DFT results

| crystal | symmetry | method | remark | DOS within ~0.2 eV of E_F [states/eV per atom] |
|---|---|---|---|---|
| TiPdGe | P-62m | GGA-PBEsol | - | 0.513 |
| W2HfSi6 | C222 | LAK | doubtful: the average over energy may be far from the value at the Fermi level itself, and can even change the other way | 0.208 |
| NiPdSi2 | P21/m | LDA | - | 0.347 |
| Hg4As | R-3m | r²SCAN | - | 0.451 |